First-principles data

CaRh6Ge3Si in P-6m2 | r2SCAN | unscreened intraband plasma energy 3.30 eV | lowest plasmon frequency 19.47 eV | solar absorptance of an opaque sample 44 % | luminous transmittance of a 10 nm thick film 25 % | spectral width of the hyperbolic regime 0.00 eV | average interband ε₂ between 800 and 2500 nm 35
AuCu15Pt4 in P4/mmm, no. 123 | r2SCAN | unscreened intraband plasma energy 6.23 eV | minimum Drude plasma frequency over polarization directions 6.06 eV | quasi-static Q_LSPR (−ε1/ε2) at 633 nm 0.65 | solar absorptance of an opaque sample 31 % | luminous transmittance of a 10 nm thick film 27 % | spectral width of the hyperbolic regime 0.00 eV
AlFeV2 in I4/mmm, no. 139 | r2SCAN | unscreened intraband plasma energy 2.68 eV | minimum Drude plasma frequency over polarization directions 2.02 eV | lowest plasmon frequency 18.66 eV | solar absorptance of an opaque sample 42 % | luminous transmittance of a 10 nm thick film 19 % | spectral width of the hyperbolic regime 0.00 eV
AsFRa in Cmcm, no. 63 | r2SCAN+rVV10 | unscreened intraband plasma energy 3.41 eV | minimum Drude plasma frequency over polarization directions 0.18 eV | lowest plasmon frequency 2.20 eV | width of the transparent region above the plasmon frequency 0.77 eV | solar absorptance of an opaque sample 66 % | luminous transmittance of a 10 nm thick film 94 %
CuIr2Si in Fm-3m, no. 225 | r2SCAN | unscreened intraband plasma energy 6.19 eV | lowest plasmon frequency 20.70 eV | solar absorptance of an opaque sample 43 % | luminous transmittance of a 10 nm thick film 25 % | average interband ε₂ between 800 and 2500 nm 16
La2Rh2Zn in C2/c, no. 15 | r2SCAN | unscreened intraband plasma energy 2.67 eV | minimum Drude plasma frequency over polarization directions 2.53 eV | lowest plasmon frequency 11.59 eV | solar absorptance of an opaque sample 45 % | luminous transmittance of a 10 nm thick film 23 % | spectral width of the hyperbolic regime 0.00 eV
Ca3Ga3Ni2 in Cmcm, no. 63 | r2SCAN | unscreened intraband plasma energy 3.43 eV | minimum Drude plasma frequency over polarization directions 1.54 eV | lowest plasmon frequency 12.56 eV | quasi-static Q_LSPR (−ε1/ε2) at 633 nm 0.37 | solar absorptance of an opaque sample 36 % | luminous transmittance of a 10 nm thick film 33 %
As2NiTi in Pnma, no. 62 | r2SCAN | unscreened intraband plasma energy 2.99 eV | minimum Drude plasma frequency over polarization directions 2.36 eV | lowest plasmon frequency 19.98 eV | solar absorptance of an opaque sample 46 % | luminous transmittance of a 10 nm thick film 25 % | spectral width of the hyperbolic regime 0.00 eV
Mg2RhSrZn in P4/mmm, no. 123 | r2SCAN | unscreened intraband plasma energy 4.59 eV | minimum Drude plasma frequency over polarization directions 4.53 eV | lowest plasmon frequency 10.85 eV | solar absorptance of an opaque sample 52 % | luminous transmittance of a 10 nm thick film 36 % | spectral width of the hyperbolic regime 0.00 eV
ErNi10Si2 in P4/nmm, no. 129 | r2SCAN | unscreened intraband plasma energy 3.02 eV | minimum Drude plasma frequency over polarization directions 2.75 eV | lowest plasmon frequency 15.90 eV | quasi-static Q_LSPR (−ε1/ε2) at 633 nm 0.24 | solar absorptance of an opaque sample 36 % | luminous transmittance of a 10 nm thick film 20 %
La4Si5Zn3 in P-6m2, no. 187 | r2SCAN | unscreened intraband plasma energy 2.90 eV | minimum Drude plasma frequency over polarization directions 1.78 eV | lowest plasmon frequency 13.75 eV | solar absorptance of an opaque sample 48 % | luminous transmittance of a 10 nm thick film 27 % | spectral width of the hyperbolic regime 0.00 eV
PtY4Zn3 in P4/mmm, no. 123 | r2SCAN | unscreened intraband plasma energy 3.85 eV | minimum Drude plasma frequency over polarization directions 3.02 eV | lowest plasmon frequency 12.38 eV | quasi-static Q_LSPR (−ε1/ε2) at 633 nm 0.10 | solar absorptance of an opaque sample 45 % | luminous transmittance of a 10 nm thick film 33 %